First-principles data

Formula	Space group	System	Method	Remark	Result
Sn3Se3S	-	neutral point defect Sn_Se (2-fold site) in a sheet, 28-atom cell	DFT (PBEsol)	doubtful	electron affinity 4.39 eV
trigonal Ti2Ni3Cu	P-3m1, No. 164	-	AM05	-	density of states within about 0.4 eV of the Fermi level 0.894 states/eV per atom
monoclinic Ga4SeS3	C2/m, No. 12	-	HSE06+D3	-	volume 23.0 Å³/atom
orthorhombic Rb2PdF3Cl	Amm2, No. 38	neutral point defect V_Cl, 28-atom cell, from the pure elements	SevenNet-l3i5 (machine-learned potential)	-	formation energy 1.76 eV
FeP4	C2221	(010) surface, 10.1 Å film	DFT-LDA	doubtful: it includes the strain energy of another functional's geometry	surface energy 2.19 J/m2
delta′-NbN	P63/mmc	-	DFT (PBEsol)	-	density of states within about 0.4 eV of the Fermi level 0.216 states/eV per atom
tetragonal Mn2Al	I4/mmm, No. 139	point defect Re_Mn, 1 in 18	SCAN+rVV10	-	density of states within about 0.4 eV of the Fermi level 0.783 states/eV per atom
trigonal ScGeSb3Te7	P3m1, No. 156	point defect Br_Te (site 6 of 7), 1 in 28	HSE06 hybrid DFT	-	theoretical widest gap near the Fermi level 0.422 eV; theoretical gap between filled and empty levels 0.000 eV
tetragonal WCr4	I4/m, No. 87	-	HSE06 hybrid DFT	-	density of states within about 0.4 eV of the Fermi level 0.433 states/eV per atom
hexagonal Sc3RhCu2Al3	P-62m, No. 189	-	r2SCAN meta-GGA	-	formation energy -0.63 eV/atom
orthorhombic Fe7Co	Fmmm, No. 69	(110)-oriented surface, 5.9 Å film	EAM (force field)	-	surface energy 1.36 J/m2
orthorhombic MnFe7	Cmmm, No. 65	(100)-oriented surface, 5.6 Å film	HSE06 hybrid DFT	-	theoretical band gap 0.00 eV